Simulation summary

α-cristobalite SiO2(101) with a single-silanol density of 4.9 nm⁻², reaction O-SnMe3* + NH3 → O-SnMe2(NH2)* + CH4 (co-reactant's ligand exchange; following O-H* + SnMe4 → O-SnMe3* + CH4; the grafted Sn is bonded to one O of the surface), cell area 1.63 nm²; HSE06-D3(BJ)//r2SCAN+rVV10 (remark: r2SCAN+rVV10 missed its lab check on barriers; a higher saddle may lie on the way); activation barrier (from the adsorbed state) 1.78 eV; transition-state energy (relative to the separated reactants) 1.11 eV; reverse barrier (largest rise from a minimum to a saddle) 1.80 eV
H/Si(100)-(2×1) with one H at each end of every dimer, reaction Si-H* + Ta(NtBu)(NEt2)3 → Si-Ta(NtBu)(NEt2)2* + HNEt2 (ligand exchange on a hydrogen-ended surface), cell area 1.18 nm²; RPBE//r2SCAN+rVV10 (remark: not checked against measurements; crowded by its periodic images); activation barrier (from the adsorbed state) 1.02 eV; transition-state energy (relative to the separated reactants) 1.55 eV; reverse barrier (from the adsorbed products) -0.40 eV
β-Si3N4(0001) surface with 6.0 NH2 groups and 6.0 NH groups per nm², etch step (*N)2(*NH)Si(SH) + HCl(g) → (*N)2(*NH)SiCl + H2S(g) (HCl replacing SH), cell area 1.50 nm²; r2SCAN+rVV10 (remark: this method missed its lab check on barriers; a higher saddle may lie on the way; a lower path may exist; a proton is already shared or passed in the adsorbed state; the saddle may be that of another motion); activation barrier (from the adsorbed state) 2.24 eV
O(2×1)/W(110) (θ = 0.50 ML, threefold hollow), reaction MeOH → OMe* + H* (dissociative adsorption), 1.13 nm² supercell; RPBE//r2SCAN+rVV10 (remark: r2SCAN+rVV10 missed its lab check on barriers); activation barrier (from the adsorbed state) 0.35 eV; transition-state energy (relative to the separated reactants) 0.26 eV; reverse barrier 0.22 eV
bare Ge(100) slab with p(2×2) dimer buckling, etch step COF2(g) → COF (on 1 Ge) + F (on 1 Ge) (COF2 breaking its C-F bond), cell area 1.28 nm²; HSE06-D3(BJ)//r2SCAN+rVV10 (remark: not checked against measurements; the path starts from an adduct; the saddle covers only a later part of the step); activation barrier (from the adsorbed state) 0.40 eV; transition-state energy (relative to the separated reactants) 0.06 eV; overall barrier (largest rise from any state to a later one) 0.40 eV
hydroxylated HfO2 (monoclinic) (-111), 2.3 terminal + 2.3 bridging OH/nm^2, reaction O-H* + ZrCl4 → O-ZrCl3* + HCl (first ligand exchange), 1.31 nm² supercell; RPBE//r2SCAN+rVV10 (remark: r2SCAN+rVV10 missed its lab check on barriers; a lower path may exist; other bonds change too); activation barrier (from the adsorbed state) 0.80 eV; overall barrier (largest rise from any state to a later one, desorption included) 0.80 eV
clean InP(110) surface, reaction Te(C2H5)2(g) → TeC2H5* + C2H5* (dissociative adsorption; TeC2H5 goes to the In atom and C2H5 to the P atom) at two bonded surface atoms (bare In and bare P), cell area 1.47 nm²; r2SCAN+rVV10 (remark: this method missed its lab check on barriers); activation barrier (from the adsorbed state) 1.91 eV; transition-state energy (relative to the separated reactants) 0.46 eV; reverse barrier 2.26 eV
bare AlN film surface, (10-10) orientation, reaction Ti(NMe2)4 → Ti(NMe2)3* + NMe2* (dissociative adsorption), 0.93 nm² supercell; HSE06-D3(BJ)//r2SCAN+rVV10 (remark: r2SCAN+rVV10 missed its lab check on barriers; a lower path may exist; crowded by its periodic images); activation barrier (from the adsorbed state) 1.11 eV; transition-state energy (relative to the separated reactants) -4.00 eV; reverse barrier 1.32 eV
chlorinated α-Al2O3(0001) with surface densities of 5.1 nm⁻² terminal Cl and 5.1 nm⁻² bridging OH, reaction O-H* + ZrCl4 → O-ZrCl3* + HCl (first ligand exchange), cell area 1.37 nm²; rev-vdW-DF2//r2SCAN+rVV10 (remark: r2SCAN+rVV10 missed its lab check on barriers); activation barrier (from the adsorbed state) 1.91 eV; transition-state energy (relative to the separated reactants) 1.58 eV; reverse barrier (from an intermediate) 0.29 eV
(2×1)-reconstructed Si0.5Ge0.5(100) surface with each dimer atom terminated by one hydrogen atom, etch step (*Si)SiH3 + *Ge-H → *Si-*Ge + SiH4(g) (SiH4 leaving, with a neighbour's H; once the site has reacted with 2 H2), Si center with initial d(Si–H) = 1.48, 1.49, 1.49 Å and d(Si–Si) = 2.35 Å, breaking the 2.35 Å bond, cell area 1.22 nm²; HSE06-D3(BJ)//r2SCAN+rVV10 (remark: r2SCAN+rVV10 missed its lab check on barriers; a lower path may exist; one random arrangement of the alloy); activation barrier 2.12 eV; overall barrier (largest rise from any state to a later one, desorption included) 2.17 eV
bare TiN film surface, (100) orientation, reaction Zr(NMe2)4 → Zr(NMe2)3* + NMe2* (dissociative adsorption), 1.16 nm² supercell; RPBE//r2SCAN+rVV10 (remark: r2SCAN+rVV10 missed its lab check on barriers; crowded by its periodic images; its electronic state is in doubt); activation barrier (from the adsorbed state) 1.23 eV; transition-state energy (relative to the separated reactants) 1.79 eV; reverse barrier 0.87 eV; overall barrier (largest rise from any state to a later one) 1.79 eV
InF3(01-12), ligand transfer F* + SiCl(CH3)3 → Cl* + SiF(CH3)3, which hands Cl to a top In atom (originally bonded to 6 F), 1.17 nm² cell; ωB97M-V//r2SCAN+rVV10 (remark: r2SCAN+rVV10 missed its lab check on barriers); activation barrier (from the adsorbed state) 0.28 eV; transition-state energy (relative to the separated reactants) -0.18 eV; reverse barrier (from the adsorbed products) 1.12 eV